According to ωB97M-V/SMD//B3LYP-D4, the second transition state in the aqueous cleavage of the Si-O bond of Si(CH3)2(OH)-OSi(OH)3 (a cluster model of a low-k organosilicate) by F⁻ with NH4⁺ (3 further explicit waters, etchant at 1 mol/L, its parts already together, associative path; at this point: Si-O breaks and H transfer) has a Si-O Wiberg bond order (bond to the leaving group) of 0.18, an intrinsic atomic orbital charge on the central Si of 1.74 e and an intrinsic atomic orbital charge on the leaving O of -1.05 e.

According to ωB97M-V/SMD//B3LYP-D4, SiF3-OSi(OH)3 + H2O2 in water, first intermediate of Si-O bond cleavage without O-O scission of H2O2 (cluster model of SiO2) (3 further explicit waters, etchant at 1 mol/L, associative path; at this point: adduct) has a Si-O Wiberg bond order (bond to the leaving group) of 0.68, an intrinsic atomic orbital charge on the central Si of 2.02 e and an intrinsic atomic orbital charge on the leaving O of -1.02 e.

According to ωB97M-V/SMD//B3LYP-D4, the fifth transition state in the aqueous cleavage of the Si-O bond of Si(NH2)3-OSiH3 (a cluster model of silicon oxynitride) by HF with HCl (3 further explicit waters, etchant at 1 mol/L, its parts already together, associative path; at this point: Si-O breaks) has a Si-O Wiberg bond order (bond to the leaving group) of 0.18, an intrinsic atomic orbital charge on the central Si of 1.82 e and an intrinsic atomic orbital charge on the leaving O of -0.88 e.

According to ωB97M-V/SMD//B3LYP-D4, Si(OSiH3)3-OH + H2O + NH3 (aq), TS3 of Si-O hydrolysis, SiO2 cluster model (3 further explicit waters, etchant at 1 mol/L, associative path; at this point: H transfer) has a Si-O Wiberg bond order (bond to the leaving group) of 0.41, an intrinsic atomic orbital charge on the central Si of 1.86 e and an intrinsic atomic orbital charge on the leaving O of -0.74 e.

According to ωB97M-V/SMD//B3LYP-D4, the third transition state in the aqueous cleavage of the Si-O bond of Si(CH2CH2CF3)(OH)2-OSiH3 (a cluster model of a low-k film or a silane's monolayer) by HF with H3O⁺ (3 further explicit waters, etchant at 1 mol/L, its parts already together, associative path; at this point: H transfer) has a Si-O Wiberg bond order (bond to the leaving group) of 0.34, an intrinsic atomic orbital charge on the central Si of 1.85 e and an intrinsic atomic orbital charge on the leaving O of -0.85 e.

According to ωB97M-V/SMD//B3LYP-D4, the first intermediate on the neutral-water route for aqueous cleavage of the Si–O bond of Si(OH)3–OSi(OH)3 (cluster model of SiO2) (6 further explicit waters, in pure water, associative path; at this point: adduct) has a Si-O Wiberg bond order (bond to the leaving group) of 0.65, an intrinsic atomic orbital charge on the central Si of 1.88 e and an intrinsic atomic orbital charge on the leaving O of -1.02 e.

At the ωB97M-V/SMD//B3LYP-D4 level, the first intermediate in the aqueous cleavage of the Si-O bond of Si(OH)F2-OH by water (3 further explicit waters, in pure water, associative path; at this point: adduct) shows a Si-O Wiberg bond order (bond to the leaving group) of 0.73, an intrinsic atomic orbital charge on the central Si of 1.98 e and an intrinsic atomic orbital charge on the leaving O of -0.92 e.

At the ωB97M-V/SMD//B3LYP-D4 level, TS2 (Si–O hydrolysis assisted by H3PO4, SiGe model cluster Si(GeH3)3-OH, aqueous phase) (3 further explicit waters, etchant at 1 mol/L, associative path; at this point: Si-O breaks and 2 H transfers) shows a Si-O Wiberg bond order (bond to the leaving group) of 0.20, an intrinsic atomic orbital charge on the central Si of 0.52 e and an intrinsic atomic orbital charge on the leaving O of -0.74 e.

According to ωB97M-V/SMD//B3LYP-D4, the first transition state in the aqueous cleavage of the Si-O bond of Si(OH)3-OSi(CH3)3 (a cluster model of a silylated oxide or low-k film) by OH⁻ (3 further explicit waters, etchant at 1 mol/L, associative path; at this point: Si-O forms) has a Si-O Wiberg bond order (bond to the leaving group) of 0.66, an intrinsic atomic orbital charge on the central Si of 1.88 e, an intrinsic atomic orbital charge on the leaving O of -1.02 e and a Si-O Wiberg bond order (forming bond) of 0.23.

At the ωB97M-V/SMD//B3LYP-D4 level, the second intermediate of the SiF3–OSi(OH)3 cluster (modelling SiO2) during acid hydrolysis of its Si–O bond with H3O⁺ in water (4 further explicit waters, etchant at 1 mol/L, associative path; at this point: adduct) shows a Si-O Wiberg bond order (bond to the leaving group) of 0.66, an intrinsic atomic orbital charge on the central Si of 2.02 e and an intrinsic atomic orbital charge on the leaving O of -1.02 e.

At the ωB97M-V/SMD//B3LYP-D4 level, the first transition state in the aqueous cleavage of the Si-O bond of Si(OH)F2-OSiH3 (a cluster model of SiO2) by HF (4 further explicit waters, etchant at 1 mol/L, associative path; at this point: Si-F forms and H transfer) shows a Si-O Wiberg bond order (bond to the leaving group) of 0.75, an intrinsic atomic orbital charge on the central Si of 2.03 e, an intrinsic atomic orbital charge on the leaving O of -1.02 e and a Si-F Wiberg bond order (forming bond) of 0.17.